Simulation summary

## Ba3 Hf1 O9 Ti2 (No. 38)
rSCAN results
conduction-band effective mass: 0.94 mₑ

## rhombohedral BaTiO3
DFT-PBE results
conduction-band effective mass: 1.05 mₑ
expt.: BaTiO3 (P4mm): electron mass = 6.5 m_e

## Al2TaNbO8 (Cm), +3.6% biaxial strain in the (001) plane, other dimensions held
DFT-PBE results
conduction-band effective mass: 1.69 mₑ

## delafossite CuYO2 (No. 166)
DFT-PBEsol results
conduction-band effective mass: 0.65 mₑ

## La1 O3 Y1 (No. 156), under biaxial strain of +4.5% in the (10-10) plane
DFT (LDA) results
conduction-band effective mass: 0.98 mₑ

## ordered W0.25Mo0.75S2 (No. 25), under biaxial strain of +3% in the (010) plane, other dimensions fixed
DFT (LDA) results
conduction-band effective mass: 0.59 mₑ

## C5 Ge1 Si5 Sn1 (No. 146)
RPBE results
conduction-band effective mass: 0.36 mₑ

## C5 Si4 Zr1 (No. 82)
AM05 results
conduction-band effective mass: 0.96 mₑ

## Ba2 O6 Pb1 Ti1 (No. 225)
DFT-PBEsol results
conduction-band effective mass: 0.37 mₑ

## Cd1 F12 Pt2 Zn1 (No. 2), under biaxial strain of -3% in the (001) plane
PBE+rVV10L results
remark: doubtful
conduction-band effective mass: 2.44 mₑ

## GaP (R-3m), at 8 GPa
DFT-PBE results
conduction-band effective mass: 0.27 mₑ
expt.: GaP (zincblende, F-43m) at ambient pressure: electron mass = 0.35 m_e

## ordered Ge1.5Si1.5N4 (No. 174), under biaxial strain of -1% in the (0001) plane
LAK results
conduction-band effective mass: 0.37 mₑ

## Ba1 Ge1 K2 O4 (No. 82), pressure: 6 GPa
WC results
conduction-band effective mass: 0.41 mₑ

## Ge1 Se2 (No. 43), under biaxial strain of +2.25% in the (001) plane, other dimensions fixed
DFT-r2SCAN results
conduction-band effective mass: 0.34 mₑ

## Cs1 I6 Pt1 Rb1 (No. 216), under biaxial strain of -2.4% in the (111) plane
revTPSS results
conduction-band effective mass: 0.35 mₑ

## ordered ZnSe0.5Te0.5 (No. 156)
DFT (LDA) results
conduction-band effective mass: 0.09 mₑ